bare W(110) slab, reaction Hf(NMe2)4 → C8H23HfN4* + H* (by C-H scission; Hf(NMe2)4 = tetrakis(dimethylamido)hafnium) at a full inhibitor layer of ethanol (bound by EtOH → C2H5O* + ½ H2; 6.7 per nm²), A = 1.48 nm², P = 10 Pa by transition-state theory on r2SCAN+rVV10 (remark: not checked against measurements; a product has no bond to the surface, and might desorb; an unconfirmed saddle; the inhibitors move aside, over an unknown barrier; with estimated vibrations) -> log10 of the back-reaction rate constant in s⁻¹ at 250 °C 2.0